Simulation summary

Calculations on an extra F atom in amorphous W36Si14N50 (in one cell, at the highest saddle of the easiest endless path, with nearby atoms W 2.11, N 2.20, N 2.25, W 2.29, N 2.30, W 2.48 Å away) with r2SCAN (remark: a learned potential made the glass) yield an AIM charge of F of -0.76 e, an estimated partial volume per F atom of 5.5 Å^3 and a maximum atomic displacement in the host (occurring for N) of 0.54 Å.
With r2SCAN+rVV10, we obtain for one N2 molecule in amorphous Y2O3 network (at one cell's bottleneck, in a ring of 4 Y and 4 O atoms, centred 1.6 Å from the nearest atom of the undisturbed glass, closest contact N to O 2.19 Å) (remark: not checked against measurements; a learned potential made the glass; bonds of the glass change; the gas is partly an ion, which semilocal DFT favours; a lower path may be missing) a gas permeation barrier, taken as the maximum insertion energy along the easiest path through the glass with respect to the free gas of 3.31 eV, an activation energy for diffusion, from the most stable site to the top of the easiest path through the glass of 2.33 eV and a change in the permeation barrier due to zero-point motion of 0.07 eV.
With r2SCAN, we obtain for a Ga atom (bonded to 5 O; to 6 O without the defect; 2.38 Å from the defect) at interstitial H (charge +1; as a hydroxyl; nearest metals Ga at 2.3 Å, Ga at 2.4 Å, Ga at 2.4 Å, Ga at 2.5 Å and Ga at 2.9 Å) in amorphous form of Ga2O3 (remark: not checked against measurements; a learned potential made the glass; without the cell's charged background, about 0.2 eV higher per unit of positive charge; with the core hole its sign may differ) an initial-state Ga 1s core-level shift (CLS) from the mean Ga binding energy in the defect-free film of 0.19 eV and an initial-state chemical shift of the Ga 1s XPS binding energy from the same atom's defect-free value of 0.51 eV.
Calculations on an O atom (neighbours Zn at 1.92 Å (which has 4 O), Zn at 2.02 Å (4 O), In at 2.16 Å (5 O), Zn at 2.16 Å (4 O); 2.25 Å from the defect) at an O vacancy (charge 0; the missing O was bonded to 3 In and 1 Zn; nearest metals In at 1.9 Å, Zn at 2.3 Å, In at 2.4 Å, In at 2.5 Å and Zn at 2.8 Å) in amorphous In-Ga-Zn oxide (In:Ga:Zn = 2:1:3) with r2SCAN (remark: not checked against measurements; a learned potential made the glass; it may ionize in a larger cell; with the core hole its sign may differ) yield an initial-state O 1s core-level shift (CLS) from the mean O binding energy in the defect-free film of -0.12 eV and an initial-state chemical shift of the O 1s XPS binding energy from the same atom's defect-free value of 0.64 eV.